DFT results

PBEsol ΔSCF on r2SCAN+rVV10 geometries run on dried amorphous SiO2 substrate with exposed, strained silicon sites and 1.4 × 10¹⁴ free OH groups per cm², C atom (in C5H13AlO; bonded to 3 H and Al; one of 2 alike) of reacted AlMe2(OiPr) (inserted into a surface Si-O bond), surface concentration Γ = 0.69 nm⁻² (remark: not checked against measurements; one small patch, and a learned potential made the glass; the surface is metastable, as it has a lower form; other products may be lower) finished: chemical shift of the carbon 1s binding energy relative to carbon bound to 3 H and Al in dimethylaluminium isopropoxide vapour = -0.66 eV